Within HISS, O substituting for S (3-fold site) in Bi5S8 (F-43m) (1 in 16) (remark: doubtful: the cells may differ in a second way, such as a distortion that only some of them made, so their differences needn't come from the stated change) is found to have a density of states within about 0.4 eV of the Fermi energy of 0.053 states/eV per atom. Within HSE06, yttrium palladium silicide (YPd7Si2) (I4/mmm, tetragonal) is found to have a density of states within about 0.2 eV of the Fermi energy of 0.236 states/eV per atom. A Bi-on-Te substitution (Bi_Te) (next to 3 Sc) in Sc2GeSb2Te7 (P-3m1, trigonal) (1 in every 21 substituted) was studied in r²SCAN+rVV10 (remark: doubtful: the moment doesn't fit the electron count, so bands are partly filled on this k-mesh), where its total magnetic moment per cell equals 0.777 μ_B and its max. atomic spin moment ms equals 0.150 μ_B. the Sr-Pd-In-Ga compound SrPdInGa3 (Cmcm, orthorhombic) was studied in PBEsol, where its density of states within about 0.4 eV of the Fermi energy equals 0.360 states/eV per atom, its shear modulus (VRH average) equals 32.89 GPa, its Hill-averaged Young's modulus equals 83.93 GPa, its frequency of the highest optical mode at Γ in the computed cell equals 218.6 cm^-1, its Poisson's ratio νH in the Hill approximation equals 0.276 and its longitudinal sound velocity vl (polycrystalline) equals 3.887 km/s.